r2SCAN meta-GGA gives a (001)-oriented surface of CsPbLaF6 (cesium lead lanthanum fluoride) (Imm2) a γ_surf of 0.31 J/m^2.
r2SCAN meta-GGA gives a (20-21)-oriented surface of intermetallic LuPtSn (P-62m) a γ_surf of 1.25 J/m^2.
r2SCAN meta-GGA gives a (100)-oriented surface of Rb2KAlF6 (rubidium potassium aluminum fluoride) (Fm-3m) a γ_surf of 0.45 J/m^2.
r2SCAN meta-GGA gives a (41-50)-oriented surface of Pt3AuB (platinum gold boride) (P-62m) a γ_surf of 1.50 J/m^2.
r²SCAN+D4 gives a (0001)-oriented surface of Bi4TeSe2 (R-3m) a γ_surf of 0.19 J/m^2.
r2SCAN meta-GGA gives a (112)-oriented surface of intermetallic NaMgAl3 (I-4m2) a γ_surf of 0.64 J/m^2.
r2SCAN meta-GGA predicts that a (111)-oriented surface of Ti8ON3 (P2/m) has a γ_surf of 2.44 J/m^2.
r²SCAN+rVV10 predicts that a (100)-oriented surface of CuHg2BS4 (I-4) has a γ_surf of 0.51 J/m^2.
r²SCAN+rVV10 gives the (11-2) surface of BaZr(AsO4)2 (C2/m) a γ_surf of 0.76 J/m^2.
r2SCAN meta-GGA gives a (10-11)-oriented surface of ScCo6Ge6 (scandium cobalt germanide) (P6/mmm) a γ_surf of 1.56 J/m^2.
r2SCAN meta-GGA predicts that a (101)-oriented surface of Cr2B (chromium boride) (I4/mcm) (non-spin-polarized) has a γ_surf of 3.67 J/m^2.
r2SCAN meta-GGA gives the (10-10) surface of YPd2In (P63/mmc) a γ_surf of 1.35 J/m^2.
r2SCAN meta-GGA gives a (111)-oriented surface of Mg3N2 (magnesium nitride) (Ia-3) a γ_surf of 1.24 J/m^2.
r2SCAN meta-GGA predicts that a (1-10)-oriented surface of Gd2Mo4O15 (gadolinium molybdenum oxide) (P-1) has a γ_surf of 0.41 J/m^2.
r2SCAN meta-GGA gives the (211) surface of Zn3BeTe4 (P-43m) a γ_surf of 0.50 J/m^2.
r2SCAN meta-GGA predicts that a (010)-oriented surface of ruarsite (RuAsS) (P21/c) has a γ_surf of 1.30 J/m^2.
r2SCAN meta-GGA predicts that a (001)-oriented surface of intermetallic Sc6Pd5 (Immm) has a γ_surf of 1.22 J/m^2.
r2SCAN meta-GGA predicts that a (101)-oriented surface of Sn2MoO6 (tin molybdenum oxide) (P21/c) has a γ_surf of 0.55 J/m^2.
r²SCAN+rVV10 predicts that a (331)-oriented surface of CaTe (calcium telluride) (F-43m) (remark: may be polar) has a γ_surf of 0.60 J/m^2.
r²SCAN+U gives a (010)-oriented surface of BaCr2(P2O7)2 (P-1) a γ_surf of 0.79 J/m^2.
r2SCAN meta-GGA predicts that a (11-3)-oriented surface of Sr2YNbO6 (strontium yttrium niobium oxide) (P21/c) has a γ_surf of 1.20 J/m^2.
r2SCAN meta-GGA predicts that a (102)-oriented surface of intermetallic Fe2Al9 (P21/c) has a γ_surf of 1.39 J/m^2.
r²SCAN+rVV10 predicts that a (101)-oriented surface of CaCd2ZnSe4 (calcium cadmium zinc selenide) (I-4) has a γ_surf of 0.61 J/m^2.
r2SCAN meta-GGA predicts that a (113)-oriented surface of intermetallic MnFe4 (Fmmm) has a γ_surf of 2.26 J/m^2.